{"compound": "tetragonal NbSiSb", "space_group": "No. 129", "system": "(101) surface, slab thickness = 6.6 Å", "method": "HSE06", "theoretical electronic band gap [eV]": 0.00}